Calculated properties

With HSE06, we obtain for MgV<sub>2</sub>H<sub>6</sub> in I4/mmm, tetragonal a formation energy of -0.35 eV/atom.
With r2SCAN+rVV10, we obtain for Na<sub>2</sub>BeSnSe<sub>4</sub> in C2, monoclinic a formation energy of -0.91 eV/atom.